DFT results

r²SCAN gives BaGeO2 (space group Cc) a formation energy per atom of -2.1 eV per atom.
r²SCAN gives LiYZr2O6 (space group Pmc21) a formation energy per atom of -3.5 eV per atom.
HSE gives RbYS2 (space group R-3m) a formation energy per atom of -2.1 eV per atom.
r²SCAN gives PaP2 (space group P4/nmm) a formation energy per atom of -1.2 eV per atom.